{"compound": "SrNi2Sb2", "space_group": "I4/mmm", "method": "r²SCAN", "volume [Å³ per atom]": 21.3}
{"compound": "GaNiNb4", "space_group": "P4/mcc", "method": "r²SCAN", "volume [Å³ per atom]": 16.4}
{"compound": "MgSb2Se4", "space_group": "R-3m", "method": "r2SCAN+rVV10", "volume [Å³ per atom]": 25.5}
{"compound": "ordered CdSn0.5Si0.5P2", "space_group": "I-4", "method": "r2SCAN+rVV10", "volume [Å³ per atom]": 23.1}
{"compound": "ordered ZnSnSb1.5P0.5", "space_group": "C2", "method": "r²SCAN", "volume [Å³ per atom]": 29.0}
{"compound": "AlLa3S6", "space_group": "Cmc21", "method": "HSE06+D3", "volume [Å³ per atom]": 24.9}
{"compound": "Hf3GaN", "space_group": "Cmcm", "method": "r²SCAN", "volume [Å³ per atom]": 16.3}
{"compound": "HfY3N4", "space_group": "C2/m", "method": "r²SCAN", "volume [Å³ per atom]": 13.7}
{"compound": "TaAs2", "space_group": "C2/m", "method": "r²SCAN", "volume [Å³ per atom]": 18.1}
{"compound": "Cu3Li2", "space_group": "P-1", "method": "PBEsol", "volume [Å³ per atom]": 13.0}
{"compound": "Cu6LaCa2", "space_group": "P6/mmm", "method": "r²SCAN", "volume [Å³ per atom]": 19.9}
{"compound": "Pr2Rh2Cu", "space_group": "Cmce", "method": "PBEsol", "volume [Å³ per atom]": 20.3}